At the r²SCAN+rVV10 level, yttrium substituted on the hafnium site at the 180° domain wall on (010) in ferroelectric Pca2_1 Hf0.5Zr0.5O2 (tetragonal pattern maintained, polar layers aligned, layer-by-layer cation ordering along c, -1% biaxial strain orthogonal to the polar axis, defect charge q = -1, located at (0, 0, 0) of the non-polar parent cell, one defect per 53 Å² of wall, oxygen staying within its cation tetrahedron as the wall moves) (remark: not checked against measurements; the wall slides freely from some places; uncorrected for its images' field, which can attract the wall) shows a highest overall climb for the wall to pass the defect (easier direction) of 0.349 eV and a highest overall climb for the wall to pass the defect (harder direction) of 0.519 eV.
At the LDA on r²SCAN+rVV10 geometries level, La in place of Hf at the 180° domain wall on (010) in polar orthorhombic (Pca21) Hf0.5Zr0.5O2 (with the tetragonal pattern kept and the polar layers in register, cations ordered in planes that alternate along c, at -1% biaxial strain across the polar axis, charge -1, defect at (0, 0, 0) of the non-polar parent's cell, one defect per 53 Å² of wall, wall moving with oxygen staying in its cation tetrahedron) (remark: not checked against measurements; the wall slides freely from some places; uncorrected for its images' field, which can attract the wall) shows a highest overall climb for the wall to pass the defect (easier direction) of 0.533 eV and a highest overall climb for the wall to pass the defect (harder direction) of 0.662 eV.